First-principles data

According to optB88-vdW, neutral Mg on the Ba site (Mg<sub>Ba</sub>) in Ba<sub>2</sub>MgGa<sub>4</sub>Al<sub>3</sub> (No. 115) (periodic cell with 30 atoms) has a density of states within about 0.4 eV of the Fermi level of 0.343 states/eV per atom.
According to DFT (r2SCAN), MgSc2Ru4Al (P4/mmm) has a lattice constant a of 4.406 Å and a lattice constant c of 6.251 Å.
At the r²SCAN+SOC level, the (001) surface of BiInS3 (Pnma) (13.0 Å film) shows a surface energy of 0.12 J/m².
According to vdW-DF-cx, the (010) MoRuAl<sub>4</sub> surface (No. 65) (t<sub>film</sub> = 8.5 Å) (remark: doubtful: it includes the strain energy of another functional's geometry) has a surface energy of 1.33 J/m².